Computed values

We ran r2SCAN+D3(BJ) on BiCaTeSeBr (C2/m, No. 12) (remark: doubtful: it includes the strain energy of another functional's geometry) and found that its formation energy referenced to the C2/m phases of CaBiSe2Br and CaBiTe2Br is 0.272 meV per atom.